DFT results

Formula, Space group, System, Theory, Remark, Result
H2S on the bare NiAl(110) surface, -, "undissociated, 1.08 molecules/nm²", r2SCAN+rVV10, -, "q_ads (Bader, net) 0.05 e; change in work function on adsorption (ΔΦ) -0.69 eV"
gaseous InH2Ph, -, name: dihydrido(phenyl)indium, B2GP-PLYP-D3(BJ)//ωB97X-D3(BJ), not checked against measurements, IP_vert 9.18 eV; adiabatic ionization potential 8.52 eV; E(neutral) − E(anion) with both at the neutral equilibrium geometry 0.31 eV; adiabatic electron affinity Eea 0.59 eV; VDE (anion) 1.27 eV
clean (0001) surface of ruthenium, -, "tetrakis(tert-butoxo)hafnium adsorbed on a full inhibitor layer of (dimethylamino)trimethylsilane (bound by SiMe3(NMe2) → SiC5H14N* + ½ H2; 1.9 per nm²), 1.57 nm² supercell, gas pressure 10 Pa", transition-state theory on optB88-vdW//r2SCAN+rVV10, not checked against measurements; with estimated vibrations, "log₁₀ of the equilibrium fractional surface coverage of the undissociated molecule at 250 °C, reactions excluded -10.3"
C, Fd-3m, "coherent twin boundary on (111), repeated every 35 Å", HSE06 on r2SCAN geometries, not checked against measurements; a shift away from the gap comes only from the repetition, calculated narrowing of the energy gap Eg -0.032 eV; valence-band offset relative to the perfect crystal (positive when the edge is higher) 0.019 eV; CBM shift relative to the perfect crystal 0.051 eV
gaseous AsHMe, -, name: hydrido(methyl)arsenic, B2GP-PLYP-D3(BJ)//ωB97X-D3(BJ), not checked against measurements, IP_vert 8.56 eV; E(neutral) − E(anion) with both at the neutral equilibrium geometry 0.76 eV; adiabatic electron affinity Eea 0.83 eV; VDE (anion) 0.83 eV
CuAl2, I4/mcm, "Br trapped at a vacancy of Al, Br next to 6 Al and 4 Cu", r²SCAN, "rough, from a coarse k-mesh", relaxation volume 18.0 Å³
a single Pt adatom on bare TiN(100), -, -, RPBE, the same calculation in r2SCAN+rVV10 missed its lab check on metal adatoms; the program warned about an electronic state, "Ead, free-atom reference (negative for exothermic adsorption) -3.393 eV"
reaction cyclo[CH2CHCHCHCHCH]* → C6H6* + H* on Si-terminated Mo5Si3(110), -, -, optB88-vdW//rev-vdW-DF2, the same calculation in rev-vdW-DF2 missed its lab check, forward activation barrier from the adsorbed reactant 0.89 eV
amorphous SiO2 film surface with an areal OH density of 4.1/nm², -, "reaction [C4H7O2]* + Mo(CO)6 → [C4H7O2]Mo(CO)5* + CO at a full inhibitor layer of butanoic acid (bound by nPrCOOH + OH* → C4H7O2* + H2O; 3.4 per nm²), A = 1.45 nm² per cell", ωB97M-V//r2SCAN+rVV10, not checked against measurements; one patch of a glass that a learned potential made; the separated products may be too high; the slab has a lower form, reaction energy from the separated reactants to the separated products 0.18 eV
adsorbed F atom on TaSi2(10-12) with Si termination, -, "1.0 fluorine atoms per square nanometre, energetically most favourable site", rev-vdW-DF2, -, vertical position of F above the clean surface's outermost atoms 1.21 Å; F–Si nearest-neighbour distance 1.65 Å; Bader charge on F -0.86 e
"hydroxylated α-Al2O3 substrate, (0001) face, bridging OH site density 15.3 nm⁻²", -, "reaction O-H* + Hf(NEtMe)4 → O-Hf(NEtMe)3* + HNEtMe (first ligand exchange), A = 1.37 nm² per surface cell", ωB97M-V//r2SCAN+rVV10, r2SCAN+rVV10 missed its lab check on barriers, activation barrier relative to the adsorbed state 0.51 eV; ΔETS with reactants at infinite separation as reference -0.84 eV; reverse activation energy from the adsorbed products 0.04 eV
"SiMe3Cl adsorbed on fluorinated monoclinic HfO2(-111), with 18.3 F per nm²", -, "undissociated, 0.76 molecules/nm²", r2SCAN+rVV10, "the surface is metastable, as it has a lower form; a bond of the surface opens", deformation energy of the substrate 1.07 eV; deformation energy of the adsorbate 0.20 eV; interaction energy between the distorted adsorbate and distorted surface -1.96 eV; nonlocal dispersion component of E_ads -0.27 eV